| Formula | Symmetry | Theory | Average volume per atom [Å^3/atom] |
|---|---|---|---|
| Y8Si3AsTe3 | R-3m | r2SCAN+rVV10 | 28 |
| K2BaMnBr6 | P21/c | r2SCAN+U+rVV10 | 34 |